Calculated properties

Ta(HF)(NH)F adsorbed on the nitrogen-terminated (10-11) face of epsilon-phase TaN was studied in rev-vdW-DF2, where its shortest Ta–N bond length between adsorbate and surface equals 1.97 Å, its minimum Ta-Ta bond length between adsorbate and surface equals 2.78 Å, its shortest N–Ta bond length between adsorbate and surface equals 2.19 Å, its largest Ta-F bond length inside the adsorbate equals 2.43 Å, its F–H bond length in the adsorbate equals 1.03 Å and its Ta–N bond length in the adsorbate equals 2.03 Å.